Simulation summary

| Crystal | Space group | System | Method | Remark | Result |
|---|---|---|---|---|---|
| Ga-Zn-O in the amorphous phase (Ga:Zn at. ratio 1:5) | - | Zn atom (neighbours O at 1.94, 1.98 and 2.05 Å; H at 1.66 Å; nearest metal Zn at 2.84 Å; 1.66 Å from the defect) at an O vacancy holding two H (charge 0; as two H on metals; the missing O was bonded to 2 Ga and 1 Zn; nearest metals Ga at 1.8 Å, Zn at 2.0 Å, Ga at 2.8 Å, Zn at 3.2 Å and Zn at 3.3 Å) | HSE06 on r2SCAN geometries | such values missed their lab check; a learned potential made the glass; includes a lasting rearrangement of the glass | ⁶⁷Zn quadrupole coupling constant (C_Q) 15.5 MHz; electric field gradient asymmetry parameter 0.29 |
| gaseous VCl3(OtBu) | - | name: (tert-butoxo)trichlorovanadium | G0W0@ωB97X-D3(BJ)//ωB97X-D3(BJ) | not checked against measurements | ionisation energy of occupied level 13, counted from the highest, degenerate levels grouped 13.6 eV; ionisation energy of occupied level 14, counted from the highest, degenerate levels grouped 13.7 eV; ionisation energy of occupied level 15, counted from the highest, degenerate levels grouped 13.8 eV; ionisation energy of occupied level 16, counted from the highest, degenerate levels grouped 14.2 eV; ionisation energy of occupied level 17, counted from the highest, degenerate levels grouped 14.8 eV; ionisation energy of occupied level 18, counted from the highest, degenerate levels grouped 16.2 eV |
| bare (110)-oriented tantalum surface | - | C atom (in CH2O; bonded to 2 H and O, and to 2 Ta of the surface) of the adsorbed product of the step OMe* → H2C=O* + H* (earlier: OMe is adsorbed alone), adsorbed at an areal density of 0.81/nm² | RPBE ΔSCF on r2SCAN+rVV10 geometries | the product may have lower forms | C 1s core-level binding energy (CLBE, Fermi-level reference, aligned to one measured peak) 285.27 eV |
| Al2 Au1 | No. 225 | self-supporting film (orientation (100), thickness 2.9 nm), atomic layers: 19, termination: Al on both faces | DFT (r2SCAN) | not checked against measurements | formation energy per atom relative to the bulk compound at 0 K (chemical potential of excess atoms taken from aluminum metal) 0.129 eV atom⁻¹; E<sub>excess</sub>/A<sub>nominal</sub> at 0 K (surplus atoms vs. metallic Al) 1.66 J m-2 |
| the reaction AlH3(N(CH3)3)* → AlH2(N(CH3)3)* + H* on Al/Ni-terminated NiAl(110) precovered with 3.7 (Cp) per nm² | - | 1.64 nm² cell | harmonic transition-state theory on r2SCAN+rVV10//rev-vdW-DF2 | the same calculation in rev-vdW-DF2 missed its lab check on clean surfaces' barriers; the layer rearranges into a higher form than its reference, and a lower one may exist; may be too fast, as any rise to the separated fragments isn't counted | log10 of the forward rate constant in s⁻¹ at 200 °C 12.5; log10 of the forward rate constant in s⁻¹ at 300 °C 12.6; log10 of the forward rate constant in s⁻¹ at 400 °C 12.7; base-10 logarithm of the reaction probability per incident gas molecule at 300 °C, if not blocked by the layer 0.0 |
| baddeleyite (ZrO<sub>2</sub>) | - | Al dopant on a Zr site paired with a N dopant on an O site, charge +1, spin 1/2, on the O site with 3 Zr at a mean 2.09 Å, about C1 symmetry, nucleus: Al with 4 O at 1.79 to 2.08 Å and 1 N at 1.93 Å, part of the defect, 1.93 Å from the atom with the most spin | r2SCAN on HSE06 geometries | this charge is never the stable one | ²⁷Al nuclear quadrupole coupling constant (NQCC) -6.96 MHz; site spin magnetisation (Voronoi-cell integration) -0.004 electrons |
| BaF<sub>2</sub>(111) | - | top Ba atom (originally bonded to 7 F) carrying 1 OCH3 (the surface has 1 F fewer), surface area of 1.48 nm² per cell | r2SCAN+rVV10 | - | Ba Bader charge 1.70 e; total net charge on the ligands (Bader) -0.82 e; Δz(Ba), outward positive 0.00 angstrom; shortest bond length between the Ba atom and the surface 2.64 angstrom; number of unbroken bonds between the Ba atom and the surface 6 |
| amorphous HfO<sub>2</sub> surface with F at an areal density of 6.7 atoms/nm² | - | surface Hf atom (bonded to 5 O and F, and to Cl of the adsorbate; 3.3 Å below the adsorbate-free surface's top heavy atom) beside intact adsorbed AlMe2Cl, adsorbed at an areal density of 0.84/nm² | r2SCAN on r2SCAN+rVV10 geometries | one small patch, and a learned potential made the glass; the surface is metastable, as it has a lower form | atoms-in-molecules (AIM) charge on Hf in the ground state 2.63 e; atoms-in-molecules (AIM) charge on Hf with the core vacancy present and its charge counted 2.75 e |
| one V atom on free-standing monolayer 1T-TiS2 with one S vacancy in the upper face | - | - | rev-vdW-DF2 on r2SCAN+rVV10 geometries | not checked against measurements; a trap on the path costs more to leave; assumes that the spin changes freely | penetration barrier from above, relative to the landing site 0.42 eV; bottom-to-top penetration barrier (E<sub>b</sub>) from the as-landed adsorbed state 0.91 eV |
| a Ge vacancy near the interface of SiO2 on Ge(001) | - | 2.0 Å into the Ge from interface 1, at a site bonded to 4 Ge | HISS | one site in one model; not converged with the cell's size; the same calculation in HSE06 missed its lab check | effective correlation energy U_eff at charge state -1 0.07 eV; effective correlation energy U_eff at charge state -2 0.86 eV; effective correlation energy U_eff at charge state -3 0.31 eV |
| (100) germanium with a 2×1 dimer reconstruction and every dimer atom singly H-terminated | - | etch step (*Ge)2(*GeH)GeCl + H2O(g) → (*Ge)2GeCl(OH) + *GeH2 (H2O breaking the Ge-Ge dimer bond), simulation cell of 1.28 nm² | HSE06-D3(BJ)//r2SCAN+rVV10 with a ωB97M-V cluster correction | not checked against measurements | pre-reaction adsorption energy (negative = favorable) -0.27 eV; reaction energy ΔE<sub>r</sub> (product relative to isolated reactants) -0.13 eV |
| reaction Ru(C2H5)Cp(CO)2* → Ru(C2H5)(CO)2* + (Cp)* on Ru(10-15) precovered with 8.9 CO per nm² | - | in-plane cell area 1.69 nm² | RPBE//rev-vdW-DF2 | the barrier may be far too high, as the path may not begin at the reactant's lowest pose; any barrier to entering the layer is left out; DFT didn't follow the whole path | apparent activation barrier, referenced to the gas-phase reactant 3.98 eV |